Calculated properties

an adatom of K on free-standing monolayer 1T-HfSe2 by r²SCAN+rVV10 (remark: depends on the cell's size; not checked against measurements) => binding energy of the free neutral atom to the sheet (positive if bound) 2.74 eV
fluorinated m-HfO2(-111) with 18.3 F/nm², ligand transfer F* + SiBr4 → Br* + SiFBr3, which hands Br to a top Hf atom (originally bonded to 5 F and 3 O), lateral cell area of 1.31 nm² by r²SCAN+rVV10 (remark: the starting site has a lower form; the surface is metastable, as it has a lower form) => change in zero-point energy from the adsorbed state to the transition state -0.01 eV, ZPE correction to the transition-state energy (vs. separated reactants) 0.00 eV, zero-point energy correction to the pre-reaction adsorption energy 0.01 eV
gas-phase ligand exchange Ni(CH2CHCH2)Cp + In(CH3)3 → Ni(CH3)Cp + In(CH2CHCH2)(CH3)2 by PW6B95-D3(BJ)//ωB97X-D3(BJ) (remark: not checked against measurements; the saddle lies below the separated products; part of the path wasn't followed, so the barrier may be higher) => enthalpy barrier at 298 K with respect to the free reactants on the singlet potential energy surface 64.9 kJ/mol
a-In-Zn-O (cation ratio In:Zn = 2:1), O atom (bonded to 2 In and 2 Zn; 3.18 Å from the defect) at an O vacancy with one H 2.5 Å away (charge -1; as H on metal; the missing O was bonded to 4 In; the metals nearest to the vacant site are In at 1.6 Å, In at 1.9 Å, In at 2.4 Å, In at 2.6 Å and Zn at 3.6 Å) by HSE06 on r²SCAN geometries (remark: such values missed their lab check; a learned potential made the glass; it may ionize in a larger cell; metals trap two of the electrons, and in HSE06 such forms are almost never as stable as charge +1) => ¹⁷O QCC (C_Q) 1.19 MHz
intermediate in the gas-phase ligand metathesis SnCl2 + AlH(CH3)2 → SnHCl + Al(CH3)2Cl, singlet state, after bond formation but before bond cleavage by ωB97X-D3(BJ) => S − ΣS(free reactants) at 298 K, 1 bar -170.8 J/(mol K), d(Sn–Al) of the additional bond between the reactants 3.11 angstrom, Mayer bond order of the extra tin–aluminum bond connecting the two reactant fragments 0.18, total Hirshfeld charge of the reactant 1 fragment 0.04 e
a-InGaZnO (In:Ga:Zn = 5:1:6), metal with a share of the trapped electrons at interstitial H (charge -1; with two electrons trapped on metals) by LAK on r²SCAN geometries (remark: such values missed their lab check; a learned potential made the glass; most sites may ionize in a larger cell; some sites aren't minima in HSE06; most sites include a lasting rearrangement of the glass; most sites are probably less stable than at charge +1) => absolute ⁶⁷Zn C_Q (mean of 12 sites where that metal is Zn) 17.5 MHz, minimum magnitude of the ⁶⁷Zn quadrupolar coupling constant C_Q over 12 sites where that atom is Zn 10.1 MHz, highest absolute value of C_Q(⁶⁷Zn) across 12 Zn-occupied sites 23.7 MHz, ⁶⁷Zn NQCC (C_Q) magnitude scatter (1σ, N = 12 Zn sites) 4.4 MHz
transition state for the gas-phase protolysis reaction SiCl3F + HF → SiCl2F2 + HCl, singlet-state reaction by ωB97X-D3(BJ) => bond-breaking Si···Cl distance 2.30 angstrom, breaking-bond Si-Cl MBO 0.79, bond-breaking H···F distance 1.05 angstrom, breaking-bond H-F MBO 0.62, incipient Si–F bond distance 1.89 angstrom, Mayer's bond order for the nascent silicon-fluorine bond 0.58
subsurface interstitial C under the Al-terminated γ-TiAl(110) surface, indices of the four-atom cell, 1.5 C atoms/nm², most stable site 2.15 to 5 Å deep by r²SCAN+rVV10 on rescaled rev-vdW-DF2 geometries (remark: the same calculation in rev-vdW-DF2 missed its lab check on pure metals; the slab may have a lower magnetic state) => absorption energy E_abs (C from gaseous CH4 minus 2 H2, negative values exothermic) 0.62 eV, energy relative to adsorbed C -0.73 eV
amorphous As2Se3, one CO2 molecule, at one cell's bottleneck, centred 1.16 Å from the nearest atom of the undisturbed glass, closest contact O to As 2.84 Å by transition-state theory on r²SCAN+rVV10 (remark: not checked against measurements; a learned potential made the glass; uncertain by an order of magnitude or more; a real film may be far more permeable) => decimal logarithm of the permeability P (mol m⁻¹ s⁻¹ Pa⁻¹) of that simulation cell in the dilute-gas limit at 25 °C -31.3, decimal logarithm of the permeability P (mol m⁻¹ s⁻¹ Pa⁻¹) of that simulation cell in the dilute-gas limit at 200 °C -25.5, decimal logarithm of the permeability P (mol m⁻¹ s⁻¹ Pa⁻¹) of that simulation cell in the dilute-gas limit at 400 °C -22.4
Ga3AlP4 in P-43m, Pd on Ga's site, an ordered alloy by DD-RSH-CAM => Pd–P nearest-neighbour bond length for charge -2 2.35 angstrom, off-centre displacement of the Pd atom at charge -2 0.02 angstrom, Pd–P nearest-neighbour bond length for charge -3 2.33 angstrom, off-centre displacement of the Pd atom at charge -3 0.01 angstrom
alpha-Al2O3 in R-3c, Ga on Al's site next to Si on Al's site, in its lowest form at each charge by DD-r²SCAN (remark: its two charges lie on unlike sites or axes; not checked against measurements) => ε(+/-) − Ev 8.49 eV, pressure coefficient of the energy separation from the VBM up to the (+1/-1) level 34 meV/GPa, pressure coefficient of the depth of the (+1/-1) charge transition level below the conduction band edge 16 meV/GPa
wurtzite AlN in P63mc, Si on Al's site next to interstitial N, charge -1, spin 1/2, about C1 symmetry, nucleus: Al with 4 N at 1.89 to 1.93 Å, 2.7 Å from the atom with the most spin by DD-PBE0 on HSE06 geometries (remark: this charge is never the stable one; the isotropic part lacks core polarization) => ²⁷Al Fermi contact coupling A_iso -4.18 MHz, b(²⁷Al) = (A∥ − A_iso)/2 6.32 MHz
reactant complex of the gas-phase abstraction Ir(EtCp)(CO)2 + O → Ir(cyclo[C(CH2CH2)CHCHCHCH])(CO)2 + OH, triplet state by r²SCAN-D4//ωB97X-D3(BJ) (remark: not checked against measurements) => ΔH_298 with respect to the isolated reactants -78.2 kJ/mol
In on Si's site with added H near the interface of pseudomorphic Si0.75Ge0.25 on Si(001), depth in Si0.75Ge0.25 = 3.4 Å, relative to interface 1 by TASK (remark: one site in one model; shallow levels aren't counted) => equilibrium defect charge state across the full band gap of Si0.75Ge0.25 0.00 e
W(110) (clean), band of the antisymmetric C-H stretch of CH3 bonded to Si (2 modes per cell) at the reacting site after the step SiMe3(NMe2) → SiMe3* + NMe2*, lateral cell size 1.1 nm² by r²SCAN+rVV10 (remark: such values missed their lab check in r2SCAN+rVV10; the product may have lower forms) => lowest harmonic normal-mode frequency within the band 3082 cm⁻¹, harmonic wavenumber of the highest mode in the band 3111 cm⁻¹
o-Hf0.5Zr0.5O2 layer with TiN(111) contacts on both sides and a surplus of 5.6 O atoms per nm², La on Zr's site (2.9 Å into the orthorhombic Hf0.5Zr0.5O2 from the electrode's outer plane that the polarization points away from; nearest its centre are La at 0.0 Å, O at 2.2 Å and O at 2.3 Å) in a stack by PBEsol on r²SCAN geometries (remark: atoms' shifts narrowly missed their lab check; one small model of the interface; the oxide has a head-to-head domain wall) => change in initial-state O 1s binding energy caused by the defect at one atom 3.0 Å from its centre 0.08 eV, change in initial-state Ti 2p binding energy caused by the defect at one atom 3.1 Å from its centre -0.14 eV, change in initial-state O 1s binding energy caused by the defect at one atom 3.2 Å from its centre 0.00 eV, defect-induced Hf 4f XPS binding energy shift in the initial-state approximation, averaged over 2 atoms located 3.5 Å from the center of the defect -0.17 eV, change in initial-state Zr 3d binding energy caused by the defect at one atom 3.6 Å from its centre -0.12 eV, defect-induced O 1s XPS binding energy shift in the initial-state approximation, averaged over 2 atoms located 3.6 Å from the center of the defect -0.08 eV
TaO(C9H6NO)(OH)3⁻ (aq), distorted octahedral, singlet, ligand bound by 1 phenolic O and 1 ring N; ligand, in any protonation state: 8-hydroxyquinolinate by ωB97M-V/SMD//B3LYP-D4 with no outer waters => E_HOMO -7.959 eV, ε_LUMO (orbital may be diffuse) 0.159 eV, gas-to-solution transfer energy (continuum solvent model) -326.6 kJ/mol, dipole moment about the center of mass 18.75 D
hexagonal lanthanum(III) oxide, F_O-N_O associate, charge -1, spin 1/2, on the O site with 6 La at a mean 2.73 Å and the O site with 4 La at a mean 2.39 Å, about Cs symmetry, nucleus: La with 6 O at 2.37 to 2.97 Å and 1 N at 2.40 Å, 3.82 Å from the atom with the most spin by DD-PBE0 on HSE06 geometries (remark: this charge is never the stable one; the defect's images may have set the spin's place) => atomic spin population (Voronoi partitioning) 0.091 electrons
hydroxylated α-cristobalite SiO2(101) with 4.9 single silanols per nm², reaction O-SiHCl2* + H2O → O-SiHCl(OH)* + HCl (co-reactant's ligand exchange; following O-H* + SiHCl3 → O-SiHCl2* + HCl; the grafted Si is bonded to one O of the surface), 1.63 nm² slab cell by transition-state theory on ωB97M-V//r²SCAN+rVV10 with a CCSD(T) cluster correction (remark: r2SCAN+rVV10 missed its lab check on barriers) => common logarithm of the rate constant in s⁻¹ for the adsorbed reactant to cross the barrier at 300 °C 8.1, common logarithm of the rate constant in s⁻¹ for the adsorbed reactant to cross the barrier at 400 °C 8.7
rutile titania, Fe_Ti by r²SCAN with HSE06 band edges (remark: less sure for a partly filled d or f shell; the host's gap is unsure; this method missed its lab check) => ε(-/2-) − Ev 2.58 eV, Ec − ε(-/2-) 0.80 eV
the reaction PtF3* → PtF2* + F* on Pt(111) by harmonic transition-state theory on r²SCAN+rVV10//rev-vdW-DF2 (remark: the same calculation in rev-vdW-DF2 missed its lab check on barriers) => base-10 logarithm of the forward reaction rate constant in s⁻¹ at 200 °C 3.6, base-10 logarithm of the forward reaction rate constant in s⁻¹ at 300 °C 5.2, base-10 logarithm of the forward reaction rate constant in s⁻¹ at 400 °C 6.3, base-10 logarithm of the per-site reverse rate constant in s⁻¹ at 300 °C and unit coverages 7.1
amorphous InGaZnO4 capped with amorphous Al2O3, O atom (bonded to 3 Al at 1.82 to 2.13 Å and 1 In at 2.13 Å; bonded to the added In; 4.0 Å into the amorphous Al2O3 from the interface) at In on Al's site (charge 0; 5.1 Å into the amorphous Al2O3 from the interface) in a stack by HSE06 ΔSCF (remark: atoms' shifts narrowly missed their lab check; one small model of the interface) => EB(O 1s, with defect) − EB(O 1s, same atom without defect) 0.40 eV
a-In-Ga-O (cation ratio In:Ga = 2:1), In atom (with a share of the trapped electrons; neighbours O at 2.05, 2.09, 2.15 and 2.23 Å; nearest metal In at 2.91 Å; 2.16 Å from the defect) at an O vacancy with one H 2.6 Å away (charge -1; as H on metal; the missing O was bonded to 3 In and 1 Ga; the metals nearest to the vacant site are In at 1.7 Å, Ga at 2.2 Å, In at 2.2 Å, Ga at 2.5 Å and Ga at 3.5 Å) by r2SCAN (remark: such values missed their lab check, which had only other elements; a learned potential made the glass; metals trap two of the electrons, and in HSE06 such forms are almost never as stable as charge +1; the sign means little, as η is near 1) => C_Q(¹¹⁵In) 139 MHz, asymmetry parameter of the nuclear quadrupole interaction 0.87
Hf0.5Zr0.5O2/SiO2 on Si(001), O atom (bonded to 2 Si at 1.63 Å with an angle of 167°; 4.5 Å from the defect's centre; 0.1 Å into the Si from the Si/SiO2 interface at the channel's lower face) at an O vacancy (charge 0; 1.7 Å into the amorphous SiO2 from the SiO2/Hf0.5Zr0.5O2 interface nearest the channel's lower face) in a stack by HSE06 (remark: one small model of the interface) => q_O (IAO, ground state) -0.92 e